Computed values

compound, symmetry, case, theory, remark, work function [eV]
trigonal Au3CuIn2Sn6(10-10) surface, "P-3m1, #164", 3.8 Å slab, DFT (PBEsol), -, 4.3
CaScTaIr2, -, "(100) surface slab, ~9 Å thick, outermost Ir replaced by Rh", r2SCAN meta-GGA, doubtful, 3.4
rhombohedral Mg4Au2In(10-11) surface, "R-3m, #166", 4.0 Å slab, r²SCAN+SOC, -, 3.2
monoclinic TaMoSe4, "Pm, #6", "isolated sheet, 1 ML", DFT-LDA, doubtful, 5.9
YbTl3, -, "(111) surface slab, roughly 8 angstroms thick", HSE06 hybrid DFT, -, 3.5
MgRuO4, -, "(001) surface slab, about 10 Å thick, orientation given in the ordered crystal's axes, with selenium in place of the outermost oxygen", r2SCAN meta-GGA, doubtful, 5.5
SrLa3Zn2, P4/mmm, "(101) surface, 7.2 Å film", r2SCAN meta-GGA, -, 2.9
Sc5Co4Ga, P4/mmm, "(110) surface, 8.8 Å film", HSEsol, -, 4.0
PtPd6Au2, C2/m, "(100) surface, 16.7 Å film", BEEF-vdW, -, 5.3
rhombohedral MgTi2C(11-20) surface, "R-3m, #166", 4.6 Å slab, DFT (PBEsol), -, 3.4
cubic Ta3Al2C(0 0 1) surface, "P4132, #213", 7.0 Å slab, DFT (PBEsol), -, 4.1
tetragonal ZrCoCu2(1 0 0) surface, "I4/mmm, #139", 5.4 Å slab, r2SCAN meta-GGA, -, 4.1